Simulation summary

We ran PET-OMat-S (machine-learned potential) on CN2Si (space group Pmn2_1) and found that its formation energy from the elements is -0.1 eV/atom.